Task: estimate the optB88-vdW result for HfScSi [P63/mmc, hexagonal].
Answer: mean density of states in a window of roughly ±0.2 eV centred on E_F 0.968 states/eV per atom

Task: estimate the DFT-PBEsol result for a (001)-oriented cubic ZrN surface (18.2 Å thick).
Answer: mean density of states in a window of roughly ±0.2 eV centred on E_F 0.315 states/eV per atom